formula & case & method & remark & Bader charge q of the aluminum atom [e] & overall QTAIM (Bader) charge of the ligands [e] & outward shift of the Al atom [Å] & length of the shortest bond between Al and a surface atom [Å] & number of bonds still linking the Al atom to the surface \\
\hline
six-coordinate site of α-AlF3(01-12) & top Al atom (originally bonded to 6 F) carrying 1 THF, 1.92 nm² cell & r2SCAN+rVV10 & a state may be metastable & 2.65 & 0.06 & -0.06 & 1.76 & 5 \\